First-principles data

crystal & symmetry & system & functional & local magnetic moment on the Bi atom in charge state -4, within its PAW sphere [Bohr magnetons] \\
\hline
wurtzite BeO & P63mc & Bi on Be's site & r2SCAN & 0.46 \\